With r²SCAN+rVV10, we obtain for a perovskite superlattice with SrTiO₃ and SrHfO₃ layered parallel to the (110) plane (bilayer period of 1 + 3 cation planes, mechanically free, symmetry P21) (remark: not checked against measurements) a largest displacement of O from its ideal site of 0.43 Å. With r²SCAN+rVV10, we obtain for a perovskite superlattice with BaTiO₃ and BaZrO₃ layered parallel to the (001) plane (3 and 1 cation planes in turn, stress-free, space group Pmc21) (remark: not checked against measurements) a largest displacement of O from its ideal site of 0.15 Å.